Calculated properties

ZrNbRu4InSn (P4/mmm, no. 123) | r2SCAN+rVV10 | theoretical VBM–CBM gap: 0.00 eV